{"compound": "a Σ5(310) grain boundary in Rh with O in hole 1", "method": "DFT-r2SCAN", "excess volume per unit grain boundary area [Å]": 0.580, "resistance-area product [fΩ m²]": 0.465}
{"compound": "Σ13(134) CSL boundary in Rh with solute Si placed interstitially at site no. 1", "method": "r2SCAN (our DFT code, on a learned potential's structure)", "resistance-area product [fΩ m²]": 0.506}
{"compound": "P migration along the Si⁰-Si¹⁺-O path at a rough Si(001)/SiO2 interface (entry 29, Si-Si bond length 2.36 Å, Si-O-Si bond angle 144°)", "method": "HSE06 (CP2K, on relaxed structures, arrangements: 3)", "reaction energy of the hop [eV]": -0.170}
{"compound": "Sb_Si defect coordinated to 1 Co and 4 Si at site 2 in plane 2 of Si/a-Co0.50Si0.50 junction sample 1", "method": "HSE06 + spin-orbit coupling", "segregation energy relative to the bulk [eV]": -0.66, "ΦBn shift [eV]": -0.210}